| compound | symmetry | functional | remark | average electron effective mass [m_e] |
|---|---|---|---|---|
| Ba2ZnO2ClBr | I4mm | LDA | - | 0.34 |
| Cs2PbCl2At2 | I4/mmm | BEEF-vdW | - | 0.39 |
| Pb2Cd2S3Se | R-3m | r²SCAN | - | 0.22 |
| Ba3HfTi2O9 | P-3m1 | GGA-PBEsol | - | 0.62 |
| NaBiSeTe | R3m | WC | - | 0.14 |
| MgNa2SnS4 | I-4 | GGA-PBEsol | doubtful: it relaxed to a cell whose proportions differ from the given one's by over 8% | 0.33 |
| KCdF2Br | P4/mmm | SCAN+rVV10 | - | 0.36 |
| Rb3CdH5 | I4/mcm | r²SCAN+D4 | - | 0.56 |
| BeCd2STe2 | Cm | GGA-PBEsol | - | 0.12 |
| SnSi2Ge3 | Cm | r²SCAN | - | 0.19 |
| calcium tellurate | P2/c | r²SCAN+D3(BJ)-ATM | - | 0.53 |
| Bi3Sb3WO12 | R3 | AM05 | - | 0.88 |
| Bi3SbS4Te2 | Cm | HSE06+D3(BJ) | - | 0.37 |
| Zn3HgS2Se2 | C2 | r²SCAN+D3(BJ) | - | 0.13 |
| Cu4ZrTe4 | I-42m | r²SCAN | - | 0.62 |
| GaAlS3 | Cmc21 | LDA | doubtful | 0.43 |
| lithium arsenate | I-42m | r²SCAN+D3(BJ) | - | 0.58 |
| MgCd2S3 | P3m1 | WC | - | 0.16 |
| RbLiBr2 | Immm | r²SCAN+SOC | - | 0.39 |
| LiCu2VS3Se | Cm | HSEsol | doubtful | 1.80 |
| MgPb2HgTe4 | Pm | r²SCAN | - | 0.19 |
| In3AlPSb3 | Amm2 | HSE12s | - | 0.05 |
| Mg3PI3 | Pm | LDA | - | 0.22 |
| BiSbS2O6F2 | Pm | r²SCAN | - | 0.93 |